Calculated properties

* CrMnGa (No. 107): DFT (r2SCAN) (remark: elastically unstable) density 6.85 g/cm³
* CaAgScSe3 (No. 11): DFT (r2SCAN) density 5.17 g/cm³
* FeNb4C2S4 (P2/m): DFT (r2SCAN) density 5.84 g/cm³
* Ba2SrTi2O7 (No. 139): DFT (r2SCAN) density 5.69 g/cm³
* Mg3Sn4 (No. 166): DFT (r2SCAN) (remark: elastically unstable) density 5.14 g/cm³
* Ag3PdF8 (No. 21): DFT (r2SCAN) (remark: elastically unstable) density 4.68 g/cm³
* AgHP2O6 (No. 15): r2SCAN+rVV10 density 3.81 g/cm³
* SrAgF5 (No. 15): DFT (r2SCAN) density 3.95 g/cm³
* GeNF (Cmc21): r2SCAN+rVV10 (remark: elastically unstable) density 4.63 g/cm³
* iridium monoboride (No. 187): DFT (r2SCAN) (remark: elastically unstable) density 15.7 g/cm³
* K2VF5·H2O (No. 15): r2SCAN+U density 2.69 g/cm³
* Bi14WO24 (No. 1): DFT (r2SCAN) density 8.70 g/cm³
* UCuPO (P4/nmm): DFT (r2SCAN) density 9.75 g/cm³
* Zr4NbZn5 (No. 123): DFT (r2SCAN) (remark: elastically unstable) density 7.29 g/cm³
* Ni2Pd5Cu (I4/mmm): DFT (r2SCAN) density 10.7 g/cm³
* Fe6Ge2C (P4/mmm): DFT (r2SCAN) density 7.78 g/cm³
* Sr2TiIrO6 (C2/m): DFT (r2SCAN) density 7.04 g/cm³
* Sr2MnNbO6 (I4/mmm): r2SCAN+U density 5.53 g/cm³
* Pt2PdGe (No. 69): DFT (r2SCAN) density 15.7 g/cm³
* Sr2Cu4Ga3Sn (No. 115): DFT (r2SCAN) density 6.44 g/cm³
* Gd5Ge3C (No. 193): DFT (r2SCAN) density 8.06 g/cm³
* Ca2MgZn4In3 (No. 115): DFT (r2SCAN) density 5.27 g/cm³
* La5AgSe8 (I-4): r2SCAN+rVV10 density 6.48 g/cm³
* FePt4CuGa2 (No. 123): DFT (r2SCAN) (remark: elastically unstable) density 15.2 g/cm³